According to r²SCAN+SOC, Au2Ba4Cu (space group C2/m, #12) (remark: doubtful: it includes the strain energy of another functional's geometry) has an E_mix (ref. Ba4Au3 and Ba4Cu3, both C2/m) of -10.23 meV per atom.